Calculated properties

Task: estimate the DD-RSH-CAM result for arsenic on the gallium site in α-quartz-type GaAsO<sub>4</sub> (P3<sub>1</sub>21) (remark: further charges may be stable).
Answer: transition level above valence band (+2/0) 4.58 eV and transition level below conduction band (+2/0) 3.37 eV

Task: estimate the DFT (r2SCAN) result for a (210)-oriented cubic perovskite CaTiO<sub>3</sub> surface (top layer CaO, then TiO<sub>2</sub>, from the bulk band edges).
Answer: ionization potential 5.0 eV

Q: What does r2SCAN with HSE06 band edges give for interstitial O in TlCd(NO2)3 (R3)?
A: The unpaired electrons (charge +1) is 1, the unpaired electrons (charge 0) is 0.00, the unpaired electrons (charge -1) is 1 and the unpaired electrons (charge -2) is 0.00.

Task: estimate the r2SCAN with HSE06 band edges result for Sr vacancy in alpha-SrSiO3 (C2/c) (site 4c at 0.25 0.25 0) (remark: further charges may be stable).
Answer: transition level above valence band (-1/-2) 2.43 eV and transition level below conduction band (-1/-2) 3.99 eV